{"formula": "Zn2AuPt", "sg": "I4/mmm, tetragonal", "xc": "r²SCAN", "N(EF) with SOC [per eV per atom]": 0.31}
{"formula": "Al4IrSr", "sg": "Cmcm, orthorhombic", "xc": "r²SCAN", "N(EF) with SOC [per eV per atom]": 0.39}